Within PBEsol, CrNbS4 [Cmmm] (-2% uniaxial strain along [001]) is found to have a density of states N(E) averaged over approximately E_F ± 0.2 eV of 0.536 states/eV per atom, a spin polarisation near the Fermi level of 20.42 %, a largest local spin magnetic moment μ_spin of 2.014 Bohr magnetons, a strain energy E_s of 3.011 meV per atom and a σ (uniaxial, tension positive) of -2.417 GPa.